r2SCAN on HSE06 geometries run on 4H-carborundum in #186, Sc incorporated on the Si sublattice neighboring Be incorporated on the Si sublattice, 4H polytype, charge -2, spin 1/2, on the hexagonal site of Si and the quasi-cubic site of Si, about Cs symmetry, nucleus: Si with 4 C at 1.86 to 1.89 Å, 4.5 Å from the atom with the most spin, mean of 2 alike (remark: the isotropic part lacks core polarization) finished: A_iso(²⁹Si) = -9.25 MHz, b(²⁹Si) (A∥ = a + 2b) = -1.79 MHz
DD-PBE0 on HSE06 geometries run on elemental silicon, Ge substitutional neighboring an Au substitutional, charge 0, spin 3/2, about C3v symmetry, nucleus: Si with 3 Si at 2.34 Å and 1 Au at 2.42 Å, 2.42 Å from the atom with the most spin, mean of 3 alike (remark: the ground state is unsure; the isotropic part lacks core polarization) finished: A_iso(²⁹Si) = -29.3 MHz, b(²⁹Si) (A∥ = a + 2b) = -10.3 MHz